Calculated properties

AlH(CH3)2 adsorbed on the N(CH3)2-precovered Al-terminated Al3Ta(110) surface (3.6 N(CH3)2/nm²), 1.4 nm² surface supercell | rev-vdW-DF2 (remark: this method missed its lab check on clean surfaces) | adsorption energy, with more negative values meaning stronger binding -1.03 eV | shift in adsorption energy vs. the clean surface (positive if weaker) 0.67 eV
wurtzite GaN [P6_3mc], B-for-Ga substitution adjacent to a Li-for-Ga substitution, charge -1, C1 symmetry, local vibrational mode: the 4th highest of 9, in a phonon gap | r²SCAN | fraction of the mode's kinetic energy on one N atom 1.65 Å from the defect B atom 0.25 | fraction of the mode's kinetic energy on one N atom 1.60 Å from the defect B atom 0.22 | fraction of the mode's kinetic energy on one N atom 1.66 Å from the defect B atom 0.14 | kinetic energy distribution (KED) fraction for the B atom in the defect 0.13 | fraction of the mode's kinetic energy on one N atom 1.67 Å from the defect B atom 0.12